Q: What does r2SCAN0 give for PbHgSTe in Cm?
A: The calculated energy gap is 1.46 eV.

Q: What does HISS give for Fr2BaSrF6 in Fm-3m?
A: The calculated energy gap is 8.39 eV.

Q: What does HSE06 give for CsPSSe2 in Immm ([100] axis strained uniaxially by -1.6%)?
A: The calculated energy gap is 2.34 eV.

Q: What does HSE06 give for hcp Pb in P63/mmc?
A: The calculated energy gap is 0.00 eV.
Measurements on Pb (phase not stated) find a band gap of 0 eV (a metal, no gap).

Task: estimate the PBEsol result for Si2CGe in P-4m2 (at a pressure of 7.5 GPa).
Answer: calculated energy gap 0.00 eV

Task: estimate the PBEsol result for MgPb3S2Se2 in R3m.
Answer: calculated energy gap 0.19 eV

Task: estimate the HSEsol result for Pt3Se4Te2 in P3m1.
Answer: calculated energy gap 0.00 eV

Task: estimate the PBEsol result for ordered Mg0.5Zn0.5S in P-4m2 (biaxial ε∥ = +2%, (001) plane).
Answer: calculated energy gap 2.40 eV